Calculated properties

amorphous Ga5Ge25Se70 (at.%) by r2SCAN+rVV10 (remark: a learned potential made the glass) → phonon heat capacity Cv(100 K) in the harmonic approximation 0.217 J/g·K, phonon heat capacity Cv(150 K) in the harmonic approximation 0.263 J/g·K, phonon heat capacity Cv(200 K) in the harmonic approximation 0.286 J/g·K, phonon heat capacity Cv(250 K) in the harmonic approximation 0.298 J/g·K, phonon heat capacity Cv(300 K) in the harmonic approximation 0.306 J/g·K, phonon heat capacity Cv(400 K) in the harmonic approximation 0.313 J/g·K